Calculated properties

compound; case; functional; remark; switching barrier [meV per formula unit]
polar Pca2₁ HfO2 with cation-site Gd and anion-site F fractions of 3.12% and 1.56% respectively; zero stress, one Hf31GdO63F SQS supercell, coherent switching, oxygen moving across the cation planes, Pbcm pathway; HSE06 on r2SCAN+rVV10 geometries; not checked against measurements; 194.3